Computed values

orthorhombic K1 La1 Nb2 O7 (#38) / a fit to the RPA's screening (on r2SCAN's bands) / range-separation parameter μ: 1.35 Å⁻¹
(211)-oriented cubic In2 Pd1 surface (#225) / r2SCAN / E_surf: 0.9 J m⁻²
tetragonal Ca2 Cd1 N2 (#139) / r2SCAN / net magnetization: 0.0 Bohr magnetons per atom
cubic Al3 B6 Fe20 (#225) / r2SCAN / net magnetization: 1.7 Bohr magnetons per atom
orthorhombic O3 Sr1 (#41) / r2SCAN+rVV10 / average volume per atom: 14 Å³/atom
CsBiMo2O8 (P2/c), temperature: 600, bands: hse06, carriers: electrons, doping: 19 / perturbation theory (r2SCAN) / electronic dielectric constant supplied to AMSET: 4.0
tetragonal Ag1 Ga1 S4 Zn2 (#82), temperature: 300 / Boltzmann equation in r2SCAN+rVV10 / directionally averaged lattice thermal conductivity κL at 300 K from the r2SCAN phonon BTE: 4.25 W/m-K / lattice contribution to the thermal conductivity along the least conducting axis at 300 K, calculated by solving the BTE with the r²SCAN functional: 3.54 W/m-K / κL anisotropy (max/min) at 300 K from the r²SCAN phonon BTE: 1.30 / average phonon linewidth-to-frequency ratio at 300 K from the Boltzmann transport equation with r2SCAN: 1.52 % / Wigner coherence term as a fraction of the total lattice thermal conductivity at 300 K (r2SCAN, Boltzmann transport): 2.69 %
rhombohedral Er1 O1 Si1 (#166) / HSE06 (remark: 4f levels left out) / theoretical smallest direct gap: 1.62 eV / theoretical energy gap including spin-orbit interaction: 1.21 eV